Calculated properties

AgCuS4 (space group #10); r2SCANh; magnetic moment per atom: 0.00 μB per atom
BaFeO6RaW (space group #119); r2SCAN+U; heat of formation: -2.63 eV per atom
AgBr6Cs2Ga (space group #123); DD-r2SCANH with spin-orbit coupling; smallest vertical gap relative to the band gap Eg, both from DD-r2SCANH: 1.01 eV
AsIr (space group #62); r2SCAN+rVV10; heat of formation: -0.19 eV per atom